ZrTiS2Se2 [P3m1] was studied in PBE+D3(BJ), where its bulk modulus B0 equals 39 GPa.